formula  case  method  remark  Arrhenius desorption activation energy of the intact molecule at 250 °C [eV]  log10 of the rate constant for non-dissociative desorption in s⁻¹ at 150 °C  log10 of the rate constant for non-dissociative desorption in s⁻¹ at 250 °C  log10 of the rate constant for non-dissociative desorption in s⁻¹ at 350 °C  log10 of the rate constant for non-dissociative desorption in s⁻¹ at 450 °C
Ru(0001) (clean surface)  benzoic acid adsorbed, A = 1.01 nm² per cell  transition-state theory on rev-vdW-DF2//r2SCAN+rVV10  this method missed its lab check on desorption  2.91  -15.2  -8.6  -4.1  -0.9